Simulation summary

Formula & System & Method & Remark & Oxygen-17 quadrupolar coupling C_Q [MHz] \\
\hline
low-density amorphous InGaZnO₄ (5.53 g/cm³) & O atom (bonded to 2 In and 2 Ga at 1.88 to 2.34 Å), quenched sample no. 3, free of defects & r2SCAN with semicore states & such values missed their lab check; a learned potential made the glass; the sign means little, as η is near 1 & 1.66 \\